Calculated properties

r2SCAN+rVV10 with HSE06 band edges gives an orthorhombic yttrium fluoride (010)/cubic gallium phosphide (110) junction a valence band offset ΔE_v (positive if lower in the substrate) of -5.25 eV and a conduction band offset ΔE_c (positive if lower in the substrate) of 2.85 eV.
r2SCAN+rVV10 with HSE06 band edges gives a rhombohedral KDyS₂(10-14)/tetragonal barium titanate (210) junction, lattice match 4 (remark: 4f levels left out) a valence band offset ΔE_v (positive if lower in the substrate) of 1.53 eV and a conduction band offset ΔE_c (positive if lower in the substrate) of 1.41 eV.
r2SCAN+rVV10 with HSE06 band edges predicts that a stannite Cu₂CdGeTe₄(001)/cubic indium phosphide (100) junction, lattice match 2 has a valence band offset ΔE_v (positive if lower in the substrate) of -0.0738 eV and a conduction band offset ΔE_c (positive if lower in the substrate) of -0.931 eV.
r2SCAN+rVV10 with HSE06 band edges gives P63/mmc InGaO3(10-10) on R-3m RbTmS2(0001) (remark: 4f levels left out) a valence band offset ΔE_v (positive if lower in the substrate) of -2.72 eV and a conduction band offset ΔE_c (positive if lower in the substrate) of -2.61 eV.
r2SCAN+rVV10 with HSE06 band edges gives Pa-3 RuTe2(100) on Pm-3m SrTiO3(100) a valence band offset ΔE_v (positive if lower in the substrate) of 1.40 eV and a conduction band offset ΔE_c (positive if lower in the substrate) of -1.24 eV.
r2SCAN+rVV10 with HSE06 band edges predicts that an orthorhombic strontium carbonate (001)/orthorhombic Ge₂ON₂(100) junction has a valence band offset ΔE_v (positive if lower in the substrate) of 2.33 eV and a conduction band offset ΔE_c (positive if lower in the substrate) of 4.27 eV.
r2SCAN+rVV10 with HSE06 band edges gives an orthorhombic SrGa₂Te₄(110)/hexagonal tungsten diselenide (0001) junction, lattice match 2 a valence band offset ΔE_v (positive if lower in the substrate) of -0.799 eV and a conduction band offset ΔE_c (positive if lower in the substrate) of -1.37 eV.
r2SCAN+rVV10 with HSE06 band edges predicts that I-42d CuAlTe2(110) on Pm-3m BaSnO3(110) has a valence band offset ΔE_v (positive if lower in the substrate) of 2.84 eV and a conduction band offset ΔE_c (positive if lower in the substrate) of 2.37 eV.
r2SCAN+rVV10 with HSE06 band edges gives a cubic indium antimonide (111)A/trigonal MgAl₂C₂(0001) junction a valence band offset ΔE_v (positive if lower in the substrate) of 0.772 eV and a conduction band offset ΔE_c (positive if lower in the substrate) of -1.67 eV.
r2SCAN+rVV10 with HSE06 band edges predicts that a hexagonal tungsten diselenide (0001)/monoclinic AlWO₄(20-1) junction has a valence band offset ΔE_v (positive if lower in the substrate) of 2.11 eV and a conduction band offset ΔE_c (positive if lower in the substrate) of 1.19 eV.
r2SCAN+rVV10 with HSE06 band edges gives a spinel zinc chromite (111)/rhombohedral aluminum carbide (0001) junction a valence band offset ΔE_v (positive if lower in the substrate) of -1.74 eV and a conduction band offset ΔE_c (positive if lower in the substrate) of 0.369 eV.
r2SCAN+rVV10 with HSE06 band edges predicts that a monoclinic SrBi₂O₄(100)/cubic gallium phosphide (110) junction has a valence band offset ΔE_v (positive if lower in the substrate) of -1.01 eV and a conduction band offset ΔE_c (positive if lower in the substrate) of 0.307 eV.
r2SCAN+rVV10 with HSE06 band edges predicts that a cubic zinc sulfide (110)/tetragonal Ba₂HfS₄(001) junction has a valence band offset ΔE_v (positive if lower in the substrate) of -0.282 eV and a conduction band offset ΔE_c (positive if lower in the substrate) of 1.50 eV.
r2SCAN+rVV10 with HSE06 band edges predicts that Fd-3m MgSc2S4(100) on P42/mnm MgSb2O6(001) has a valence band offset ΔE_v (positive if lower in the substrate) of 1.30 eV and a conduction band offset ΔE_c (positive if lower in the substrate) of 0.632 eV.
r2SCAN+rVV10 with HSE06 band edges gives a rhombohedral Ba₃Nb₂O₈(01-15)/trigonal SrMg₂Bi₂(10-11) junction a valence band offset ΔE_v (positive if lower in the substrate) of -4.71 eV and a conduction band offset ΔE_c (positive if lower in the substrate) of 0.912 eV.
r2SCAN+rVV10 with HSE06 band edges predicts that Fm-3m PbS(110) on Pnma GeS(100), fit 3 has a valence band offset ΔE_v (positive if lower in the substrate) of 0.719 eV and a conduction band offset ΔE_c (positive if lower in the substrate) of -0.526 eV.
r2SCAN+rVV10 with HSE06 band edges gives a cubic xenon(111)/palmierite-type strontium orthovanadate (0001) junction a valence band offset ΔE_v (positive if lower in the substrate) of -2.48 eV and a conduction band offset ΔE_c (positive if lower in the substrate) of -0.743 eV.
r2SCAN+rVV10 with HSE06 band edges gives P3121 Te(10-10) on R-3m Ba3V2O8(01-15) a valence band offset ΔE_v (positive if lower in the substrate) of 2.95 eV and a conduction band offset ΔE_c (positive if lower in the substrate) of -1.98 eV.
r2SCAN+rVV10 with HSE06 band edges predicts that a cubic strontium titanate (100)/orthorhombic AlInN₂(100) [wurtzite (11-20)] junction has a valence band offset ΔE_v (positive if lower in the substrate) of -1.03 eV and a conduction band offset ΔE_c (positive if lower in the substrate) of -0.209 eV.
r2SCAN+rVV10 with HSE06 band edges predicts that a trigonal GST(0001)/tetragonal hafnium oxide (001) junction, lattice match 2 has a valence band offset ΔE_v (positive if lower in the substrate) of 4.02 eV and a conduction band offset ΔE_c (positive if lower in the substrate) of -1.96 eV.
r2SCAN+rVV10 with HSE06 band edges predicts that a trigonal silicon nitride (10-10)/cubic zirconium oxysulfide (110) junction has a valence band offset ΔE_v (positive if lower in the substrate) of -0.0107 eV and a conduction band offset ΔE_c (positive if lower in the substrate) of 2.65 eV.
r2SCAN+rVV10 with HSE06 band edges predicts that C2/m Al2O3(100) on I-42d ZnGeP2(101) has a valence band offset ΔE_v (positive if lower in the substrate) of -2.76 eV and a conduction band offset ΔE_c (positive if lower in the substrate) of 2.01 eV.
r2SCAN+rVV10 with HSE06 band edges gives a monoclinic Ba₃As₁₄(010)/cubic barium stannate (110) junction a valence band offset ΔE_v (positive if lower in the substrate) of 2.59 eV and a conduction band offset ΔE_c (positive if lower in the substrate) of 1.76 eV.
r2SCAN+rVV10 with HSE06 band edges gives a tetragonal silver indium sulfide (110)/cubic sodium fluoride (100) junction a valence band offset ΔE_v (positive if lower in the substrate) of 3.01 eV and a conduction band offset ΔE_c (positive if lower in the substrate) of -4.38 eV.
r2SCAN+rVV10 with HSE06 band edges predicts that a cubic calcium oxide (100)/orthorhombic Si₂CN₄(100) junction has a valence band offset ΔE_v (positive if lower in the substrate) of -1.28 eV and a conduction band offset ΔE_c (positive if lower in the substrate) of -1.73 eV.
r2SCAN+rVV10 with HSE06 band edges gives a monoclinic titanium trisulfide (10-1)/hexagonal molybdenum ditelluride (0001) junction a valence band offset ΔE_v (positive if lower in the substrate) of -0.394 eV and a conduction band offset ΔE_c (positive if lower in the substrate) of -0.516 eV.
r2SCAN+rVV10 with HSE06 band edges predicts that P63mc CdSe(10-10) on Pa-3 MgTe2(100) has a valence band offset ΔE_v (positive if lower in the substrate) of -0.393 eV and a conduction band offset ΔE_c (positive if lower in the substrate) of -0.678 eV.
r2SCAN+rVV10 with HSE06 band edges predicts that P41212 SiO2(101) on Pnma NdBO3(100), fit 2 (remark: 4f levels left out) has a valence band offset ΔE_v (positive if lower in the substrate) of -1.22 eV and a conduction band offset ΔE_c (positive if lower in the substrate) of -0.0856 eV.
r2SCAN+rVV10 with HSE06 band edges predicts that a rhombohedral potassium lanthanum sulfide (10-14)/cubic silicon(100) junction has a valence band offset ΔE_v (positive if lower in the substrate) of -1.61 eV and a conduction band offset ΔE_c (positive if lower in the substrate) of 0.716 eV.
r2SCAN+rVV10 with HSE06 band edges predicts that a silica(001) [P4₁2₁2]/monoclinic bismuth vanadate (010) junction has a valence band offset ΔE_v (positive if lower in the substrate) of -1.42 eV and a conduction band offset ΔE_c (positive if lower in the substrate) of 3.00 eV.
r2SCAN+rVV10 with HSE06 band edges gives P212121 BaGeO3(001) on P3121 Te(10-10) a valence band offset ΔE_v (positive if lower in the substrate) of -3.05 eV and a conduction band offset ΔE_c (positive if lower in the substrate) of 2.05 eV.
r2SCAN+rVV10 with HSE06 band edges predicts that a monoclinic indium germanate (010)/rhombohedral RbLaSe₂(0001) junction has a valence band offset ΔE_v (positive if lower in the substrate) of -1.93 eV and a conduction band offset ΔE_c (positive if lower in the substrate) of -0.928 eV.